DFT results

* ordered KTa0.75Nb0.25O3 (Im-3m, #229), biaxially strained by +2% in the (111) plane: LDA calculated smallest direct gap 1.766 eV
* chalcopyrite silver aluminum selenide, +0.8% [110] uniaxial strain: HSE06 mean transverse strain -0.250 %
* LiZrPdIn (P4/nmm, #129): vdW-DF calculated band gap 0.00 eV
* PbTiAs2O8 (C2/m): r2SCAN electron effective mass 1.27 m_e
* C18H4Br4N4S4 (P-1, #2): HSE06+D3(BJ) (remark: doubtful: it includes the strain energy of another functional's geometry) formation energy 0.11 eV/atom
* BaGe3Te4 (Pm), +1.5% biaxial strain in the (100) plane: PBEsol volume 30.5 Å³/atom
* Ca2OPo (P4/nmm, #129): PET-MAD-S 1.6 (machine-learned potential) shear modulus (Hill average) 25.44 GPa, Young's modulus (Hill average) 65.99 GPa, elastic constant C11 91.59 GPa, elastic constant C12 69.59 GPa, elastic constant C13 21.13 GPa, elastic constant C33 90.20 GPa
* Mg3Ni20B6 (Fm-3m): PBE formation energy -0.31 eV/atom
* TaCoTe2 (P21/c, #14), pressure: 6 GPa: PBEsol+DMFT largest lasting moment of a d shell in the paramagnet 0.206 μB, largest instantaneous moment of a d shell 1.391 μB, mass enhancement of the quasiparticles 1.234
* Nb4WCr3N4 (Amm2): HSE06 calculated band gap 0.00 eV
* RbCu2Zn2As3 (P-4m2): PET-OMat-S (machine-learned potential) lowest optical phonon at the zone centre (negative if imaginary) 46.12 cm⁻¹
* CaIn2GeCl6 (R3, #146): PET-OMAD-S (machine-learned potential) formation energy -1.27 eV/atom
* C34H22S4 (C2/m, #12): rVV10 (remark: doubtful: the cell may not be fully relaxed) hole mass (harmonic mean over directions) 1.445 m_e
* TbPtC2 (Amm2), +2% uniaxial strain along [100], other dimensions held: PBEsol mean distance to the nearest neighbour 1.888 Å, shortest distance from C to its first shell of neighbours 1.372 Å, longest distance from C to its first shell of neighbours 1.372 Å
* Au6BBi2 (Fm-3m): PET-OMat-S (machine-learned potential) volume 19.4 Å³/atom
* Cd4SnSe2Te3 (R-3m): PET-OMat-S (machine-learned potential) volume 27.6 Å³/atom